Calculated properties

HSE06 gives the $\mathrm{Mn_{Ga}}$-$\mathrm{Sc_{Ga}}$ associate in wurtzite gallium nitride (P6$_3$mc) (charge -1, spin 5/2, about Cs symmetry, nucleus: Ga with 4 N at 1.91 to 1.96 Å, 3.21 Å from the atom with the most spin, mean of 4 alike) a C$_Q$(⁶⁹Ga) of -11.3 MHz, a quadrupolar asymmetry parameter η$_Q$ of 0.27, a N↑ − N↓ in the atom's Voronoi cell of 0.009 electrons, an atomic s spin population ρ$_s$ (PAW sphere) of 0.002 electrons, a net p-electron spin within the atom's projector augmented-wave sphere of 0.003 electrons and a d-orbital spin population in the atom's PAW sphere of 0.003 electrons.